Simulation summary

PBEsol run on Si: the Si(001) surface with 1 B, 1 P and 3 H added, and 1 Si removed, structure 74953f finished: energy from the start = -0.08 eV